First-principles data

We ran ωB97M-V/SMD//B3LYP-D4 with no outer waters on aqueous [MoO2(C6H4O2)2]²⁻ (distorted octahedral, singlet, ligand bound by 4 phenolic O; ligand, in any protonation state: catecholate) and found that its lowest Wiberg bond order from Mo to the ligand's phenolic O is 0.38, its highest Wiberg bond order from Mo to the ligand's phenolic O is 0.60 and its Wiberg bond order from Mo to oxo is 1.60.